DFT results

At the HISS level, a Ga vacancy near the a-HfO<sub>2</sub>/a-InGaZnO<sub>4</sub> heterojunction (within non-crystalline InGaZnO<sub>4</sub>, 1.0 Å from interface no. 1) (remark: one site in one model; a metastable level in HSE06; the defect moves or rebonds away from this site; the same calculation in HSE06 missed its lab check) shows a (-2/-3) charge transition level above the a-InGaZnO<sub>4</sub> VBM of 2.36 eV.

According to HISS, interstitial O near the a-SiO<sub>2</sub>/a-InGaZnO<sub>4</sub> interface (model 2) (distance to interface 2 = 5.2 Å, in a-InGaZnO<sub>4</sub>, CN(O) = 1 at q = +2, CN(Si) = 1 and CN(Zn) = 2 at q = -2) (remark: one site in one model; the defect moves or rebonds away from this site; its depth differs with its charge; the same calculation in HSE06 missed its lab check) has a (+1/0) charge transition level above the a-InGaZnO<sub>4</sub> VBM of 1.65 eV and a (0/-2) charge transition level above the a-InGaZnO<sub>4</sub> VBM of 2.09 eV.

According to r2SCAN, N_O near the a-Al<sub>2</sub>O<sub>3</sub>/a-InGaZnO<sub>4</sub> interface (within non-crystalline InGaZnO<sub>4</sub>, 0.2 Å from interface no. 1) (remark: one site in one model; one charge is only metastable; the glass itself may hold the carrier; includes a wider rearrangement of the stack; its depth differs with its charge; the same calculation in HSE06 missed its lab check) has a (+5/+4) charge transition level above the a-InGaZnO<sub>4</sub> VBM of 2.16 eV.